DFT results

RuSn₂ (Cmce, no. 64) | DFT (r2SCAN) | bulk modulus K 111 GPa
NbW₃ (R3̄m, no. 166) | DFT (r2SCAN) | bulk modulus K 281 GPa